DFT results

monoclinic BaSeI (space group C2/m, monoclinic)
functional: PBEsol
V/N: 38 Å3/atom